When Ba3Ce2ThBi6 (C2/m) is calculated with r2SCAN+rVV10, the magnetic moment per atom is 0.0 μ_B/atom.